When HfZr2Mn8Al [P3m1] is calculated with r2SCAN meta-GGA, the ρ is 7.32 g/cm³, the energy above the convex hull of competing phases is 45 meV per atom, the cohesive energy per atom is 4.09 eV atom⁻¹ and the D(EF) is 0.65 per eV per atom.
When magnesite (MgCO3) is calculated with r2SCAN meta-GGA, the ρ is 3.04 g/cm³, the energy above the convex hull of competing phases is -149 meV per atom and the cohesive energy per atom is 5.76 eV atom⁻¹. Experiment gives it a density of 3 g/cm³ (magnesite, specific gravity) and a cohesive energy of 2707.7 kJ/mol (298 K).
When InAl3N4 [Cm] is calculated with r2SCAN meta-GGA, the ρ is 4.51 g/cm³, the energy above the convex hull of competing phases is 86 meV per atom and the cohesive energy per atom is 5.21 eV atom⁻¹.
When Sc8As3Se4 [C2/m] is calculated with r2SCAN meta-GGA, the ρ is 4.71 g/cm³, the energy above the convex hull of competing phases is 48 meV per atom, the cohesive energy per atom is 5.00 eV atom⁻¹ and the D(EF) is 0.46 per eV per atom.
We ran r2SCAN+rVV10 on Cu2GeTeS2 [Imm2] and found that its ρ is 5.27 g/cm³, its energy above the convex hull of competing phases is 25 meV per atom and its cohesive energy per atom is 3.79 eV atom⁻¹.
We ran r2SCAN+rVV10 on CuCrP2S6 [C2] and found that its ρ is 3.22 g/cm³, its energy above the convex hull of competing phases is 14 meV per atom and its cohesive energy per atom is 3.83 eV atom⁻¹.
When BaCu2Ga [R-3m] is calculated with DFT (PBEsol), the ρ is 6.37 g/cm³, the energy above the convex hull of competing phases is -1 meV per atom and the D(EF) is 0.48 per eV per atom.
When W15Mo16Fe [F-43m] is calculated with r2SCAN meta-GGA, the ρ is 14.40 g/cm³, the energy above the convex hull of competing phases is 29 meV per atom, the cohesive energy per atom is 6.67 eV atom⁻¹ and the D(EF) is 0.41 per eV per atom.
We ran r2SCAN+rVV10 on Ag8Cd3Ge4WTe12Se4 [Cm] and found that its ρ is 6.04 g/cm³, its energy above the convex hull of competing phases is 118 meV per atom, its cohesive energy per atom is 3.06 eV atom⁻¹ and its D(EF) is 0.04 per eV per atom.
We ran r2SCAN meta-GGA on La8MgAl7O24 [Pm-3m] and found that its ρ is 6.44 g/cm³, its energy above the convex hull of competing phases is 31 meV per atom, its cohesive energy per atom is 6.68 eV atom⁻¹ and its D(EF) is 0.35 per eV per atom.
We ran r2SCAN meta-GGA on TaNb2Be9 [R-3m] and found that its ρ is 5.93 g/cm³, its energy above the convex hull of competing phases is 16 meV per atom, its cohesive energy per atom is 4.84 eV atom⁻¹ and its D(EF) is 0.29 per eV per atom.
When Fe3GaAl [R-3m] is calculated with r2SCAN meta-GGA, the ρ is 6.43 g/cm³, the energy above the convex hull of competing phases is 110 meV per atom, the cohesive energy per atom is 4.16 eV atom⁻¹ and the D(EF) is 0.47 per eV per atom.
We ran r2SCAN+U on Bi2MgMnO6 [R3] and found that its ρ is 8.24 g/cm³ and its energy above the convex hull of competing phases is 11 meV per atom.
When UPtGa [P-62m] is calculated with r2SCAN meta-GGA, the ρ is 13.97 g/cm³, the energy above the convex hull of competing phases is -83 meV per atom, the cohesive energy per atom is 5.51 eV atom⁻¹ and the D(EF) is 0.60 per eV per atom.
When K2CeMnO4 [P2/c] is calculated with r2SCAN+U, the ρ is 4.53 g/cm³ and the energy above the convex hull of competing phases is 40 meV per atom.
We ran r2SCAN meta-GGA on eta-Ti4Ni2O and found that its ρ is 6.01 g/cm³, its energy above the convex hull of competing phases is -67 meV per atom, its cohesive energy per atom is 5.54 eV atom⁻¹ and its D(EF) is 0.62 per eV per atom.
When Ba8Sr7Rh(O2)16 [P1] is calculated with r2SCAN meta-GGA, the ρ is 5.14 g/cm³, the energy above the convex hull of competing phases is 89 meV per atom and the cohesive energy per atom is 4.55 eV atom⁻¹.
When Zn16TcSi15O48 [P1] is calculated with r2SCAN meta-GGA, the ρ is 4.37 g/cm³, the energy above the convex hull of competing phases is 57 meV per atom and the cohesive energy per atom is 5.33 eV atom⁻¹.
We ran revTPSS on Pd3Te2 [R32] and found that its ρ is 9.19 g/cm³ and its D(EF) is 0.33 per eV per atom. Measurements on Pd3Te2 (Rh3Te2 type, Cmcm) find a density of 9.87 g/cm³ (X-ray density, X-ray diffraction).
We ran r2SCAN meta-GGA on Cu2ZnGeSe2S2 [Pmn21] and found that its ρ is 5.03 g/cm³, its energy above the convex hull of competing phases is 7 meV per atom and its cohesive energy per atom is 3.51 eV atom⁻¹.
We ran r2SCAN meta-GGA on wurtzite ZnO [P63mc] and found that its ρ is 5.70 g/cm³, its energy above the convex hull of competing phases is -968 meV per atom and its cohesive energy per atom is 3.77 eV atom⁻¹. In experiments on it, the density is 5.6 g/cm³ (zincite) and the cohesive energy is 3.78 eV per atom (printed per chemical bond, four bonds per atom pair).
We ran r2SCAN meta-GGA on TbZrO3Cl [C2/m] and found that its ρ is 5.56 g/cm³ and its energy above the convex hull of competing phases is 28 meV per atom.
When Mg4CdTe5 [I-4] is calculated with r2SCAN+rVV10, the ρ is 4.19 g/cm³, the energy above the convex hull of competing phases is 2 meV per atom and the cohesive energy per atom is 3.04 eV atom⁻¹.
We ran r2SCAN meta-GGA on K3Ca2RuO6 [C2/m] and found that its ρ is 3.74 g/cm³, its energy above the convex hull of competing phases is -24 meV per atom and its cohesive energy per atom is 4.59 eV atom⁻¹.
We ran r2SCAN meta-GGA on Cd2SiS4 [I-4] and found that its ρ is 3.90 g/cm³, its energy above the convex hull of competing phases is 23 meV per atom and its cohesive energy per atom is 3.43 eV atom⁻¹.
We ran r2SCAN meta-GGA on Sc2MgN [P63/mmc] and found that its ρ is 2.99 g/cm³, its energy above the convex hull of competing phases is 49 meV per atom, its cohesive energy per atom is 4.70 eV atom⁻¹ and its D(EF) is 0.50 per eV per atom.
We ran r2SCAN+U on GeVO4 [I41md] and found that its ρ is 5.43 g/cm³ and its energy above the convex hull of competing phases is -1 meV per atom.
When ZnGeAsP [Cc] is calculated with r2SCAN+rVV10, the ρ is 4.84 g/cm³, the energy above the convex hull of competing phases is 3 meV per atom and the cohesive energy per atom is 3.33 eV atom⁻¹.
When SrCa26F54 [Fm-3m] is calculated with r2SCAN meta-GGA, the ρ is 3.28 g/cm³, the energy above the convex hull of competing phases is 2 meV per atom and the cohesive energy per atom is 5.51 eV atom⁻¹.
When CrB-type CaSi [Cmcm] is calculated with r2SCAN meta-GGA, the ρ is 2.39 g/cm³, the energy above the convex hull of competing phases is -63 meV per atom, the cohesive energy per atom is 3.99 eV atom⁻¹ and the D(EF) is 0.37 per eV per atom. Experimentally, it has a density of 2.39 g/cm³ (orthorhombic, 298 K).
We ran r2SCAN meta-GGA on MgZnS2 [I-42d] and found that its ρ is 3.03 g/cm³, its energy above the convex hull of competing phases is 27 meV per atom and its cohesive energy per atom is 3.58 eV atom⁻¹.
When Nb3Se4 [P63/m] is calculated with DFT (PBEsol), the ρ is 6.66 g/cm³, the energy above the convex hull of competing phases is -47 meV per atom and the D(EF) is 0.48 per eV per atom.